Computed values

hexagonal SiC (space group #186), As substituting for Si at the C-core vacancy-type Frank partial dislocation, polytype 4H, Burgers vector b = 1/4[0001], line sense ⟨11-20⟩, fault lying in (0001), best core structure located, defects 12.3 Å apart along the core by HSE06 on r2SCAN geometries (remark: the same calculation in r2SCAN missed its lab check in Si) -> defect–dislocation binding energy for q = +1, positive for attraction 0.27 eV
cubic GaP (space group #216), sulfur on the phosphorus sublattice at the P-core 30° Shockley partial dislocation, Burgers vector 1/6⟨112⟩, line along ⟨110⟩, glide plane (111), core structure: glide set, with its core atoms paired along the line, one defect per 15.4 Å of line by HSE06 on r2SCAN geometries (remark: the same calculation in r2SCAN missed its lab check in Si; includes the potential of a charged line, which depends on the cell) -> segregation energy from the bulk (charge state +1) to the dislocation core (charge state -1), Fermi level at mid-gap, sign chosen so that positive means attraction 0.92 eV, defect–dislocation binding energy for q = +1, positive for attraction -0.02 eV
cubic GaAs (space group #216), carbon on the gallium sublattice at the Ga core of an undissociated 60° perfect dislocation, Burgers vector 1/2⟨110⟩, line along ⟨110⟩, glide plane (111), core structure: glide set, with a 5/7 ring and a single period, one defect per 16.0 Å of line by DFT-r2SCAN (remark: this method missed its lab check in Si) -> segregation energy from the bulk (charge state +1) to the dislocation core (charge state 0), Fermi level at mid-gap, sign chosen so that positive means attraction 1.91 eV, defect–dislocation binding energy for q = 0, positive for attraction 2.28 eV, defect–dislocation binding energy for q = -1, positive for attraction 2.72 eV
BP (space group F-43m), Ge on P's site at the P core of the 30° Shockley partial, Burgers vector 1/6⟨112⟩, line along ⟨110⟩, glide plane (111), core structure: glide set, with its core atoms paired along the line, one defect per 12.8 Å of line by HSE06 on r2SCAN geometries (remark: the same calculation in r2SCAN missed its lab check in Si; includes the potential of a charged line, which depends on the cell) -> binding energy to the dislocation (positive = attractive) at a Fermi level 0.16 eV above the VBM 0.96 eV, binding energy to the dislocation (positive = attractive) at a Fermi level 1.68 eV above the VBM 0.96 eV